DFT results

formula & space group & system & theory & remark & result \\
\hline
amorphous WO3 with 4.1 OH per nm² (a model of tungsten's native oxide) & - & reaction Hf(NMe2)4 → HfC8H24N4(H2)* (in which the surface's O-H bond parts, with what it took from the surface in brackets; Hf(NMe2)4 = tetrakis(dimethylamido)hafnium) at a full inhibitor layer of (dimethylamino)trimethylsilane (bound by SiMe3(NMe2) + H* → SiC3H9* + C2H7N; 2.7 per nm²), less one molecule per cell,, 1.46 nm² cell & HSE06-D3(BJ)//r2SCAN+rVV10 & not checked against measurements; one patch of a glass that a learned potential made & reaction energy with the products still adsorbed, referenced to the separated reactants -0.65 eV \\
Ir & Fm-3m & C_i-O_Ir defect pair (O off-center), supercell with 108 lattice sites & PBEsol on rescaled r2SCAN geometries & not checked against measurements; may include binding to the vacancy beside O; the interaction reaches far, so further shells and periodic images may matter; only an order of magnitude, with no vibrational entropy & base-10 logarithm of the mass-action constant for pair formation at 100 °C (dilute solution, concentrations per host atom) 18.6; base-10 logarithm of the mass-action constant for pair formation at 400 °C (dilute solution, concentrations per host atom) 10.3 \\
NbGa3 & I4/mmm & r2SCAN structure & r2SCAN + Boltzmann transport with a constant mean free path & this method missed its lab check; the bands' parts of the mean Hall coefficient nearly cancel, so unequal scattering could change even its sign & 295 K ordinary Hall coeff. (low field, B along a, − for electrons, + for holes) -13.7 ×10⁻¹⁰ m³/C; low-field ordinary R$_{H}$ (295 K, H ∥ c) 39.9 ×10⁻¹⁰ m³/C; direction-averaged initial slope dρ_H/dB of the ordinary Hall resistivity at 295 K (negative if electron-like) 4.14 ×10⁻¹⁰ m³/C \\
non-crystalline SiC hydrogenated to 42 at.% H (cell formula Si$_{40}$C$_{44}$H$_{60}$) & - & reaction Si-Si + HF → Si-F + H-Si of one molecule with one Si-Si bond, at one 2.4 Å bond picked for a low transition state, with the attacked Si bonded to 3 C and 1 Si, and the leaving Si to 3 C and 1 Si at angles of 96°, 101° and 118° to the bond, at the transition state & r2SCAN+rVV10 & the glass is a bond-switching model; other bonds change too & imaginary-mode wavenumber with the rest of the host held rigid 903 1/cm; Si···Si separation between the attacked centre and the departing atom 2.72 angstrom; distance between the attacked Si and the F of the molecule 2.35 angstrom; F–H distance (F from the molecule, H the transferred atom) 1.34 angstrom; leaving Si–transferred H separation 1.76 angstrom \\